bilayer of WSiGeN4 (N-Si-N-W-N-Ge-N from the bottom) on WSi2N4 in AbBcBbA BcCaCcB stacking, sites lettered from the bottom, anions in capitals, strained to a common lattice by r²SCAN+rVV10 (remark: not checked against measurements) -> Ev(Γ) vs. top-surface vacuum level -5.532 eV, VBM weight on layer 1 from the bottom 94 %, VBM weight on layer 2 from the bottom 6 %, K-point conduction-band minimum (CBM) measured from the upper-surface vacuum level -3.657 eV, projected weight of the lowest-energy conduction band state on layer 1 from the bottom 0.00 %, projected weight of the lowest-energy conduction band state on layer 2 from the bottom 100 %
untwisted (0°) GaS bilayer with AbbA BccB interlayer registry, at +4% biaxial strain, sites lettered from the bottom, anions in capitals by rev-vdW-DF2 (remark: not checked against measurements) -> E_VBM − E_vac (top side) -5.984 eV, energy of the conduction band bottom with the top-side vacuum level set to zero -4.812 eV
monolayer SnS2 on a polar monolayer of CuBiP2S6, √3×√3 on 1×1 cells, rotated by 30°, the polar layer strained to fit, the polar layer's dipole towards SnS2, which lies on its side with the Cu by r²SCAN+rVV10 (remark: not checked against measurements) -> valence band maximum relative to the vacuum above (at 0.47 of the way from Γ to M in the supercell's folded zone) -6.110 eV, VBM weight on layer 1 from the bottom 99 %, VBM weight on layer 2 from the bottom 1 %, CBM vs. the upper vacuum level, at the folded-zone M point of the supercell -5.152 eV, projected weight of the lowest-energy conduction band state on layer 1 from the bottom 3 %, projected weight of the lowest-energy conduction band state on layer 2 from the bottom 97 %
bilayer In2S3 in the α-In2Se3 structure with oppositely polarized layers (tetrahedral sides inward, AcBbA BcCaB stacking), under a vertical pressure of 1 GPa, sites lettered from the bottom, anions in capitals by HSE06 on r²SCAN+rVV10 geometries (remark: not checked against measurements; a layer's own planes slip at some shifts, so it may keep its form only by symmetry) -> valence band edge relative to the vacuum level above the top surface (at 0.25 of the distance from Γ to M) -7.733 eV, VBM weight on layer 1 from the bottom 100 %, VBM weight on layer 2 from the bottom 0.00 %, Γ-point CB edge position vs. top vacuum level -5.887 eV, projected weight of the lowest-energy conduction band state on layer 1 from the bottom 47 %, projected weight of the lowest-energy conduction band state on layer 2 from the bottom 53 %
4-layer stack of MoSi2N4 in AbBcBbA BcCaCcB CaAbAaC BcCaCcB stacking, sites lettered from the bottom, anions in capitals by optB86b-vdW (remark: not checked against measurements) -> E_VBM − E_vac (top side) -5.390 eV, energy of the conduction band bottom with the top-side vacuum level set to zero -3.929 eV
2D NbOClI of NbOI2 type with alternating Cl–I bridge order and metal pairing across Cl, relaxed from a polar start by DFT-LDA (remark: not checked against measurements; it has no polar well) -> E_VBM − E_vac (top side) -5.925 eV, energy of the conduction band bottom with the top-side vacuum level set to zero -5.281 eV
parallel bilayer of GaSe-type AlSe on GaSe in AbbA BccB stacking, sites lettered from the bottom, anions in capitals, strained to a common lattice by DFT-LDA (remark: not checked against measurements) -> E_VBM − E_vac (top side) -5.671 eV, energy of the conduction band bottom with the top-side vacuum level set to zero -4.183 eV
boron phosphide layer on MoSSe (Se bottom, Mo middle, S top) in AbA Ca stacking, sites lettered from the bottom, anions in capitals, strained to a common lattice by optB86b-vdW (remark: not checked against measurements) -> E_VBM − E_vac (top side) -5.329 eV, energy of the conduction band bottom with the top-side vacuum level set to zero -4.351 eV
a bilayer of GaSe-type Ga2SSe (Se-Ga-Ga-S from the bottom) on GaS in AbbA CaaC stacking, sites lettered from the bottom, anions in capitals, strained to a common lattice by HSE06 on r²SCAN+rVV10 geometries (remark: not checked against measurements) -> valence-band maximum (VBM) energy referenced to the upper vacuum level, at a fraction 0.17 of the path from Γ to K -6.506 eV, VBM weight on layer 1 from the bottom 38 %, VBM weight on layer 2 from the bottom 62 %, conduction band minimum at M relative to the top vacuum level -3.839 eV, projected weight of the lowest-energy conduction band state on layer 1 from the bottom 88 %, projected weight of the lowest-energy conduction band state on layer 2 from the bottom 12 %
PtSSe on PtS2 with the Se plane at the interface (Se-Pt-S upward), AbC AbC stacking, sites lettered from the bottom, anions in capitals, strained to a common lattice by r²SCAN+rVV10 (remark: not checked against measurements) -> valence-band maximum (VBM) energy referenced to the upper vacuum level, at a fraction 0.23 of the path from Γ to K -6.452 eV, VBM weight on layer 1 from the bottom 35 %, VBM weight on layer 2 from the bottom 65 %, vacuum-aligned CBM (top-side vacuum, 0.50 of the way from Γ to M) -5.300 eV, projected weight of the lowest-energy conduction band state on layer 1 from the bottom 75 %, projected weight of the lowest-energy conduction band state on layer 2 from the bottom 25 %
GaS/Ga2Te3 heterobilayer with polar α-In2Se3-type Ga2Te3, 2×2 on √3×√3 cells, rotated by 30°, the polar layer strained to fit, the polar layer's dipole away from GaS, which lies on its sixfold side by rev-vdW-DF2 (remark: not checked against measurements) -> E_VBM − E_vac (top side) -5.313 eV, energy of the conduction band bottom with the top-side vacuum level set to zero -5.112 eV
a bilayer of MoSSe (S-Mo-Se from the bottom) on MoSSe (Se-Mo-S from the bottom) in AbA BcB stacking, at -2% biaxial strain, sites lettered from the bottom, anions in capitals by rev-vdW-DF2 with spin-orbit coupling (remark: not checked against measurements) -> Ev(Γ) vs. top-surface vacuum level -4.986 eV, VBM weight on layer 1 from the bottom 48 %, VBM weight on layer 2 from the bottom 52 %, CBM at 0.53 of Γ→K vs. vacuum (top surface) -4.001 eV, projected weight of the lowest-energy conduction band state on layer 1 from the bottom 62 %, projected weight of the lowest-energy conduction band state on layer 2 from the bottom 38 %